Q: What does r2SCAN meta-GGA give for tetragonal Zr2SnGeTe2 in P4/nmm, #129?
A: The heat of formation is -0.8 eV atom⁻¹.

Q: What does r²SCAN+rVV10 give for cubic Li2CuP in F-43m, #216?
A: The total magnetic moment per atom is 0.0 μB/atom.

Q: What does r2SCAN meta-GGA give for the (010) facet of monoclinic Cs5Ta2Nb3O10F10 in Cm, #8?
A: The E_vac − E_VBM is 5.1 eV.

Q: What does strained cells' stresses (r²SCAN+rVV10) give for monoclinic Cd2SbAs in P2_1/c, #14 (temperature: 600, bands: hse06, carriers: holes, doping: 19)?
A: The longitudinal modulus used as AMSET input is 85 GPa.

Q: What does r²SCAN, with independent particles give for orthorhombic NiSiTe in Pbca, #61?
A: The film k at 365 nm is 3.31 and the film refractive index at 365 nm is 2.73.

Task: estimate the r²SCAN+rVV10 result for LiGaGe2Si5As2 in P31m (temperature: 300).
Answer: lattice thermal conductivity along the most conductive direction at 300 K (BTE, r2SCAN) 16.17 W m-1 K-1, isotope-pure κph at T = 300 K, averaged over directions (BTE, r2SCAN) 12.01 W m-1 K-1, relative weight of four-phonon processes in the scattering of heat-conducting phonons at 300 K (r2SCAN Boltzmann transport) 10.8 %, κ-weighted median phonon MFP (r2SCAN, BTE, 300 K) 93.3 nm, κL along a at 300 K (BTE, r2SCAN) 16.17 W m-1 K-1 and lattice contribution to the thermal conductivity along b at 300 K (Boltzmann transport, r2SCAN meta-GGA) 16.17 W m-1 K-1

Task: estimate the r2SCAN meta-GGA result for monoclinic LaGaAlN3 in Cc, #9.
Answer: optical permittivity ε_opt 5.95, frequency of the lowest-lying optic mode at the zone centre 96 cm⁻¹, max. Gamma-point phonon frequency (incl. LO/TO splitting) 788 cm⁻¹ and mean polar phonon frequency 187 cm⁻¹

Q: What does r2SCAN meta-GGA give for monoclinic KSbSe2 in C2/c, #15?
A: The modulus of elasticity in shear is 8 GPa and the E is 21 GPa.

Task: estimate the r2SCAN meta-GGA result for the (010) surface of Hf3Ti7O20 in P21/c.
Answer: surface energy γ 1.0 J m-2

Task: estimate the r2SCAN meta-GGA result for rhombohedral Co4Ge3Sb6Te3 in R-3, #148.
Answer: bulk modulus B 90 GPa

Q: What does HSE06 hybrid DFT give for Na2Cd3SnO6 in Fddd?
A: The heat of formation is -1.4 eV atom⁻¹.

Q: What does PBEsol, for the best-conducting or the mean polarisation give for cubic SrNd3Te4 in Pm-3m, #221 (wavelength: 633, thickness: 10) (remark: above a zero of ε1 at 1.73 eV that is too damped to count)?
A: The lowest plasmon energy (best-conducting or mean polarization) is 12.83 eV.

Task: estimate the Meep, on r²SCAN result for LaYSbS in R3m (gap: HSE06, wavelength: 193, period: 100, width: 30, height: 150).
Answer: ER of the wire-grid polarizer (WGP) at 193 nm 26.0 dB and wire-grid transmission for the passed polarisation at 193 nm 28 %

Q: What does r2SCAN meta-GGA give for monoclinic Be2InGa3Sn2As8 in P2, #3?
A: The ρ is 5.28 g/cm^3, the energy above the convex hull of competing phases is 11 meV per atom and the crystal binding energy relative to isolated atoms is 3.32 eV atom⁻¹.

Q: What does DFT (PBEsol) give for 2H-SiC (carriers: electrons, per-atom: 0.1)?
A: The superconducting Tc for n-type doping of 0.1 electrons/atom is 4.4 K, the Tc (anisotropic, 0.1 e⁻/atom doping) is 4.7 K, the EPC constant λ for n-type doping of 0.1 electrons/atom is 0.48 and the logarithmic average phonon frequency ω_log at a doping of 0.1 electrons per atom is 43.1 meV.
When SiC (phase not stated, 6-layer polytype) is measured, the superconducting temperature is 1.45 K (polycrystal, 1.9e+21 carriers per cm³, heavily boron-doped, p-type; mixed 3C and 6H sample with unreacted Si, resistivity and ac susceptibility).

Task: estimate the HSE06 hybrid DFT result for monoclinic Al3BS6 in P2_1, #4.
Answer: calculated Eg 3.8 eV